Calculated properties

With the study of a defect in DD-RSH-CAM (with r²SCAN+rVV10's lattice and size correction), we obtain for a Zn_Mg center in Mg3ZnSe4 (P-43m) a donor level below the CBM (DD-RSH-CAM) of 3.59 eV and a distance of the deepest charge transition level from the closer band edge, calculated with DD-RSH-CAM of 0.51 eV. Calculations on Co5Pt4 (I4/mmm) with r2SCAN yield a net spin moment of 1.28 μB/atom. With r2SCAN, we obtain for Ga2SiSe (Pna21) a density of 4.42 g/cc, a decomposition energy (negative if stable) of 49 meV per atom and an E_coh of 3.52 eV atom⁻¹. Calculations on NiPdSi (P-62m) with PBEsol yield a shear modulus of elasticity of 71 GPa and an E-modulus of 191 GPa. With r²SCAN, without spin-orbit coupling, over all directions, we obtain for DyZnAsO (P4/nmm) an electron effective mass of 0.51 m_0. Calculations on the (103) facet of Y2Ni4GeP3 (P4mm) with r2SCAN yield a meta-GGA (r2SCAN) adsorption energy for *H of -0.05 eV, a meta-GGA (r2SCAN) adsorption energy for *S of -1.913 eV and a r2SCAN adsorption energy of H relative to that of S of 1.86 eV. Calculations on the (010) facet of BiCu8Ga7O16 (P1) with r2SCAN (remark: may be polar) yield a surface energy per unit area of 0.81 J m-2. Calculations on Rb2CdGeSe4 (Fddd) with HSE06 yield a calculated E_gap of 2.95 eV. With GW (G0W0 from r²SCAN), we obtain for K2PdO2 (Immm) a calculated E_gap of 3.68 eV. With r2SCAN, we obtain for Ca2GaGeN (P21/m) a bulk modulus of 61 GPa. With HSE06, we obtain for Mg7FeV8O16 (P-1) a volume per atom of 9.6 A^3/atom. With r²SCAN, from the Fermi surface, we obtain for MnCo8 (I4/mmm) a ⟨ħω_p⟩ of 6.14 eV. Calculations on Mn2Ga5 (P4/mbm) with r2SCAN yield a lowest energy change on exchanging the positions of two dissimilar atoms of 1.65 eV. With r2SCAN, we obtain for Ca7SnN6 (Ibam) a shear modulus of elasticity of 48 GPa and an E-modulus of 121 GPa. With r²SCAN+rVV10, we obtain for Mg3TeO6 (R-3) a calculated E_gap of 4.01 eV. With revTPSS, we obtain for Ti3P-type Nb3Si (P42/n) a calculated E_gap of 0.00 eV. In the lab, Nb3Si (P42/n) shows a band gap of 0 eV (Ti3P type, a metal, no gap).